Q: What does PBEsol+SOC give for Y3CoZn2 [P4/mmm]?
A: The largest spin moment on one atom is 0.730 μB and the largest orbital moment on one atom, in size is 0.054 μB.

Task: estimate the hybrid DFT (HSE06) result for VCuTe2 [P2_1/m] (spins parallel).
Answer: largest spin moment on one atom 2.184 μB

Task: estimate the hybrid DFT (HSE06) result for Ni2VPO7 [Cm] (spins up-up-down).
Answer: largest spin moment on one atom 1.739 μB and energy relative to the parallel start 0.135 meV per Ni atom

Q: What does PBEsol+U give for ErOF [Cmme]?
A: The largest spin moment on one atom is 2.958 μB.

Task: estimate the hybrid DFT (HSE06) result for ScVTa2O8 [P2] (+3% biaxial strain in the (001) plane, other dimensions held).
Answer: largest spin moment on one atom 1.870 μB

Task: estimate the hybrid DFT (HSE06) result for HfZrMoO6 [Cm].
Answer: largest spin moment on one atom 1.797 μB

Task: estimate the MS0 result for Sr2VInAl2S8 [P-42m].
Answer: largest spin moment on one atom 1.880 μB

Task: estimate the BEEF-vdW result for C12H36Cl12O6S6Tc3 [P-1].
Answer: largest spin moment on one atom 2.412 μB